First-principles data

We ran detailed balance with unit sticking on optB88-vdW//rev-vdW-DF2 on SiCl3CH3 on the Si-terminated IrSi(011) surface (axes b < a < c) (remark: the same calculation in rev-vdW-DF2 missed its lab check on binding energies) and found that its log10 k_des (s⁻¹) at 200 °C is 10.5, its log10 k_des (s⁻¹) at 300 °C is 11.3 and its log10 k_des (s⁻¹) at 400 °C is 11.9.
We ran detailed balance with unit sticking on RPBE//rev-vdW-DF2 on Al(CH2CHCH2)(CH3)2/IrAl(110) with mixed Al/Ir termination (remark: the same calculation in rev-vdW-DF2 missed its lab check on binding energies; some starts fell apart, so it may be short-lived) and found that its log10 k_des (s⁻¹) at 200 °C is 6.7, its log10 k_des (s⁻¹) at 300 °C is 9.0 and its log10 k_des (s⁻¹) at 400 °C is 10.6.